First-principles data

[PET-MAD (a learned potential)] atomic oxygen on the Pt(111) surface: ΔE_ads(O, θ = 1/4 ML) = -2.10 eV, ΔE_ads(O, 1/4 → 1/2 ML) = -1.42 eV, differential O adsorption energy from 1/2 to 1 ML = -0.262 eV, vertical vibrational frequency of oxygen at a coverage of 1/4 monolayer = 453 cm⁻¹
[r2SCAN (VASP, four layers)] oxygen on a monolayer of Co on Rh(111) at -3% strain: ΔE_ads(O, θ = 1/4 ML) = -3.00 eV, ΔE_ads(O, 1/4 → 1/2 ML) = -2.43 eV, differential O adsorption energy from 1/2 to 1 ML = -1.80 eV